First-principles data

| Formula | Space group | Case | Method | Result |
|---|---|---|---|---|
| GaCr(BO₃)₂ | R-3 | temperature: 300 | hybrid DFT (HSE06) | τ_4ph⁻¹/τ_tot⁻¹ for heat-carrying phonons at T = 300 K (HSE06, Boltzmann equation) 2.7 %; κ-weighted median phonon MFP (HSE06, BTE, 300 K) 64.4 nm; HSE06 isotope effect P = κ_pure/κ_nat − 1 on the lattice thermal conductivity at 300 K 2.0 % |
| PdCr₂F₈ | P-1 | temperature: 300 | hybrid DFT (HSE06) | τ_4ph⁻¹/τ_tot⁻¹ for heat-carrying phonons at T = 300 K (HSE06, Boltzmann equation) 17.0 %; κ-weighted median phonon MFP (HSE06, BTE, 300 K) 19.0 nm |
| VB₂O₄ | C2/c | temperature: 300, grain: 20 | hybrid DFT (HSE06) | τ_4ph⁻¹/τ_tot⁻¹ for heat-carrying phonons at T = 300 K (HSE06, Boltzmann equation) 2.3 %; κ-weighted median phonon MFP (HSE06, BTE, 300 K) 77.4 nm |
| FeAlO₃ | R3c | temperature: 300 | hybrid DFT (HSE06) | τ_4ph⁻¹/τ_tot⁻¹ for heat-carrying phonons at T = 300 K (HSE06, Boltzmann equation) 2.8 %; κ-weighted median phonon MFP (HSE06, BTE, 300 K) 73.5 nm |